First-principles data

Within r2SCAN+rVV10 shifted to the HSE06 gap, FrAgThS3 (Cmcm) is found to have a long-wavelength refractive index of 2.30, an optical dielectric constant of 5.28, a refractive index at 589 nm of 2.42, a static electronic birefringence of 0.160, a Δn(589 nm) of 0.199 and a V-number of 14. Within r2SCAN+rVV10 shifted to the HSE06 gap, C15H10N4O2 (P-1) is found to have a long-wavelength refractive index of 1.85, an optical dielectric constant of 3.41, a refractive index at 589 nm of 1.91, a static electronic birefringence of 0.368, a Δn(589 nm) of 0.415 and a V-number of 17. Within r2SCAN+rVV10 shifted to the HSE06 gap, K2NbBr6 (I4/mmm) is found to have a long-wavelength refractive index of 1.99, an optical dielectric constant of 3.95, a refractive index at 589 nm of 2.06, a static electronic birefringence of 0.124, a Δn(589 nm) of 0.167 and a photon energy at which the direct absorption coefficient reaches 1 μm⁻¹ of 1.74 eV. FeCoSr4O8 (Cmmm) was studied in r2SCAN+U shifted to the HSE06 gap, where its long-wavelength refractive index equals 2.84, its optical dielectric constant equals 8.08, its refractive index at 589 nm equals 1.82, its static electronic birefringence equals 0.537, its Δn(589 nm) equals 1.120 and its photon energy at which the direct absorption coefficient reaches 1 μm⁻¹ equals 1.41 eV.